Computed values

Crystal  Symmetry  Method  Result
LaY4Sc  C2/m  DFT-r2SCAN  average Bader volume of La 38.9 Å³; average Bader volume of Y 30.9 Å³; average Bader volume of Sc 32.7 Å³
C20H24F6N6O2Si  P-1, No. 2  r2SCAN+rVV10  formation energy per atom -0.6 eV/atom
Ca8Pd2In  C2/m  DFT-r2SCAN  spectral width of the hyperbolic regime 0.00 eV; mean interband ε″ (800–2500 nm) 35
Hf3NbCo8  R3m, No. 160  DFT-r2SCAN  volume per atom 13 A^3/atom
Ta7Nb5  Cmmm, No. 65  DFT-r2SCAN  shear modulus 43.7 GPa; E-modulus 122 GPa; ν 0.39; density 13.3 g/cm³; bulk modulus (K) 191 GPa; universal anisotropy index A^U 0.21
Ba3Ca12Mg  P4/mmm, No. 123  DFT-r2SCAN  Ba 5d projected DOS at the Fermi level (states/eV per Ba atom) 1.54; Ca 3d projected DOS at the Fermi level (states/eV per Ca atom) 0.70
BaIrAl9  P63/mmc, No. 194  DFT-r2SCAN  N(E_F) with SOC 0.35 per eV per atom
Ag6In3Ga2  P-1, No. 2  DFT-r2SCAN  Bader partial charge averaged over Ag sites -0.24 e; Bader partial charge averaged over In sites 0.33 e; Bader partial charge averaged over Ga sites 0.22 e
Y4AsTe2S  P2/m, No. 10  r2SCAN+rVV10  formation energy per atom -1.9 eV/atom
EuMn2O3  P-3m1, No. 164  r2SCAN+U  average Bader volume of Eu 16.2 Å³; average Bader volume of Mn 10.2 Å³; average Bader volume of O 12.9 Å³
CuGe3Se4  Pmn21, No. 31  DFT-r2SCAN  volume per atom 23 A^3/atom
4H-BaMnO2  -  r2SCAN+U  volume per atom 17 A^3/atom
Fe2AsP3  Pm, No. 6  DFT-r2SCAN  electron density-of-states effective mass 2.2 mₑ; effective density of states in the conduction band at 300 K 8.3e+19 cm^-3; energy separation between the two lowest conduction bands 0.32 eV; m_h 1.7 mₑ; m_h* (DOS) 2.8 mₑ; N_V (300 K) 1.2e+20 cm^-3
europium(II) borohydride (Eu(BH4)2)  Fdd2, No. 43  DFT-r2SCAN  electron density-of-states effective mass 0.40 mₑ; effective density of states in the conduction band at 300 K 6.3e+18 cm^-3; energy separation to the next conduction band of the same spin 0.56 eV; energy of the opposite-spin conduction band minimum above the CBM 0.48 eV; m_h 38 mₑ; m_h* (DOS) 14 mₑ
Nb4GeC2Sb  P-6m2, No. 187  DFT-r2SCAN  spectral width of the hyperbolic regime 0.00 eV; mean interband ε″ (800–2500 nm) 34
Ba2Mn2PO3F7  P21/c, No. 14  r2SCAN+U  average Bader volume of Ba 24.2 Å³; average Bader volume of Mn 10.0 Å³; average Bader volume of P 2.8 Å³; average Bader volume of O 15.7 Å³; average Bader volume of F 15.0 Å³
Sr3Au4Ga2  C2/m, No. 12  DFT-r2SCAN  volume-normalized absorption cross section of a small nanosphere in water (400–700 nm) 25 μm²/μm³; volume-normalized absorption cross section of a small nanosphere in water (700–1350 nm) 6.2 μm²/μm³
Sc3Hf5As8  R-3m  DFT-r2SCAN  L* (CIELAB colour) 66; a* coordinate in CIELAB color space 0.00; b* value -3; CIE 1976 a,b chroma 3
Ba2Cu2In  C2/c  DFT-r2SCAN  spectral width of the hyperbolic regime 0.00 eV; mean interband ε″ (800–2500 nm) 39
YAgAl3  I-4m2, No. 119  DFT-r2SCAN  imaginary part of the dielectric constant due to interband transitions at 0.5 eV 50; imaginary part of the dielectric constant due to interband transitions at 0.75 eV 24; imaginary part of the dielectric constant due to interband transitions at 1 eV 28; imaginary part of the dielectric constant due to interband transitions at 1.25 eV 23; imaginary part of the dielectric constant due to interband transitions at 1.5 eV 23; imaginary part of the dielectric constant due to interband transitions at 2 eV 23
CdZnTe2  P-4m2, No. 115  r2SCAN+rVV10  Cd-site V_zz -2.40 ×10²¹ V/m²; EFG asymmetry parameter η at the Cd site 0.00; Zn-site V_zz 0.93 ×10²¹ V/m²; EFG asymmetry parameter η at the Zn site 0.00; unsigned quadrupole coupling constant (QCC) of Zn 2.75 MHz; highest NQR transition frequency for Zn 0.826 MHz
NbPd4Pt  Cmmm  DFT-r2SCAN  volume per atom 15 A^3/atom
ZrMoGe  Pnma, No. 62  DFT-r2SCAN  n(Ge 4p) per atom summed over filled states 3.0; E_F-referenced center of mass of the occupied Ge 4p partial DOS -3.60 eV
Sc3Mg12Zr  P4/mmm  DFT-r2SCAN  ε′(633 nm) -4.3; imaginary part of the dielectric function at 633 nm 17